Computed values

double perovskite Ba2ScNbO6 by PET-OMat-S (machine-learned potential) (remark: without LO-TO splitting) -> ω_max(Γ) 759 cm⁻¹